Q: What does PBEsol Born-Oppenheimer dynamics give for ballistically displaced Sn in GaAs subjected to +1.4% strain?
A: The displacement threshold is 9.27 eV.

Q: What does r²SCAN give for tantalum trioxide (space group No. 221)?
A: The magnetic moment is 0.2 μB per atom.

Q: What does GGA-PBE give for Sn3AuSr (space group No. 107)?
A: The magnetic moment is 0.0 μB per atom.

Task: estimate the r²SCAN result for GaCo2ThGe (space group No. 107).
Answer: density 9.60 g/cm³, cohesive energy 4.90 eV/atom and states at Fermi level 0.412 per eV per atom

Q: What does r2SCAN+rVV10 give for LaNaSiSe4 (space group No. 82)?
A: The magnetic moment is 0.0 μB per atom.

Q: What does VASP (r2SCAN) give for Si with 4×10¹⁴ cm⁻³ As at +0.45% strain?
A: The binding energy is 34.2 meV, the rms radius is 3.26 nm and the freeze-out temperature is 55.2 K.

Task: estimate the r²SCAN result for LiCaFe4P4 (space group Cmmm).
Answer: density 4.76 g/cm³, energy above competing phases 53 meV/atom, cohesive energy 4.18 eV/atom and states at Fermi level 0.39 per eV per atom

Q: What does r²SCAN give for LaIrIn (space group Pnma)?
A: The magnetic moment is 0.0 μB per atom.

Q: What does r²SCAN give for Al7N5 (space group No. 156)?
A: The density is 3.02 g/cm³, the energy above competing phases is 116 meV/atom, the cohesive energy is 5.33 eV/atom and the states at Fermi level is 0.12 per eV per atom.

Task: estimate the r²SCAN result for a (10-12) slab of copper(II) sulphide (space group No. 186).
Answer: surface energy 0.5 J/m²

Task: estimate the r²SCAN result for a (11-1) slab of InPt2Sr2 (space group No. 15).
Answer: surface energy 0.8 J/m²

Q: What does an independent-particle absorption spectrum (r2SCAN+rVV10, shifted to HSE06's gap) give for CaAl4O7 (space group C2/c) (gap: HSE06, wavelength: 589, thickness: 500)?
A: The Abbe number is 65.9.

Task: estimate the PBE0 result for RbAlH2P2O6 (space group No. 164).
Answer: band gap by PBE0 6.98 eV

Task: estimate the HSE (33% exact exchange) defect energies in mass action result for a solid solution of 40 mol% AlAs in GaAs, Mg-doped at a level of 10^18.3 cm⁻³, after growth at 850 °C with anion share 0.7.
Answer: log10 of the holes per cm³ 18.13, log10 of the compensating charge per cm³ 14.78 and supersaturation -0.214 eV

Q: What does our DFT code (PBEsol) give for Ge: germanium with 1 B and 1 N added, and 3 Ge removed, in charge state −1, structure 8283a1?
A: The energy from the start is 0.44 eV.

Q: What does r2SCAN+rVV10 give for OsTh (space group No. 63)?
A: The density is 15.44 g/cm³, the cohesive energy is 7.77 eV/atom and the states at Fermi level is 0.38 per eV per atom.

Q: What does RPBE give for a (10-10) slab of Nb5Ge3B (space group No. 193)?
A: The adsorption energy of H by RPBE is -0.75 eV, the adsorption energy of CH3 by RPBE is 0.18 eV and the adsorption energy of H less that of CH3 by RPBE is -0.93 eV.

Q: What does VASP (PBE, k-mesh) give for OV⁰ in 3C-SiC with back C+C+C at (+0.5, +0.5, 0)% strain?
A: The zero-phonon line is 0.5872 eV, the Huang-Rhys factor S is 5.36 and the radiative lifetime is 694 ns.

Q: What does r²SCAN give for Mg2AlO6P (space group No. 12)?
A: The hole self-trapping energy is 1.59 eV and the depth of the self-trapped hole's level is 3.48 eV.

Q: What does HSE give for CuAlS2 (space group Pmc21)?
A: The theoretical least direct gap is 2.97 eV.
Experimentally, CuAlS2 (chalcopyrite, I-42d) has a band gap of 3.49 eV (direct).

Task: estimate the VASP (PBEsol with hybrid band edges) result for AlN:Mg (N_Mg = 10^17 cm⁻³, T_growth = 1400 °C, anion share = 1).
Answer: acceptor level 1.22 eV

Task: estimate the r²SCAN result for Rh2BaB2 (space group No. 70).
Answer: magnetic moment 0.0 μB per atom

Task: estimate the r²SCAN result for Mo6ZnS8 (space group No. 1).
Answer: theoretical band gap 0.0 eV

Task: estimate the r2SCAN+rVV10 result for K3SbO4 (space group P2/c).
Answer: density 3.96 g/cm³, energy above competing phases 25 meV/atom and cohesive energy 3.88 eV/atom

Q: What does VASP (PBEsol with hybrid band edges) give for SnSe:K (N_K = 10^17 cm⁻³, T_growth = 700 °C, anion share = 1)?
A: The log10 of the holes per cm³ is 19.75 and the log10 of the compensating charge per cm³ is 15.94.

Q: What does RPBE give for a (001) slab of Ir2YSi2 (space group No. 139)?
A: The adsorption energy of N by RPBE is -1.15 eV.

Task: estimate the r2SCAN+rVV10 result for sodium yttrium bromide (space group No. 163).
Answer: density 3.49 g/cm³, energy above competing phases 7 meV/atom and cohesive energy 3.59 eV/atom

Q: What does GGA-PBE give for a (010) slab of Ir5Ac2B4 (space group No. 69) (another cut)?
A: The surface energy is 1.5 J/m².

Q: What does r2SCAN+rVV10 give for CuGeI3 (space group No. 164)?
A: The formation energy is -0.3 eV per atom.

Task: estimate the HSE06+D3 result for dialuminum trisulfide (space group No. 9).
Answer: theoretical least direct gap 4.02 eV and density 2.42 g/cm³
Measurements on Al2S3 (wurtzite) find a density of 2550 kg/m³. Measurements on Al2S3 (α, P61) find a band gap of 4.1 eV (300 K).

Q: What does GGA-PBEsol give for the GaIn3As3Sb system at a strain level of −2 percent?
A: The energy above the binaries is 36.0 meV per atom.

Task: estimate the GGA-PBE result for a (0001) slab of Th3CsSb4 (space group No. 166).
Answer: surface energy 0.3 J/m²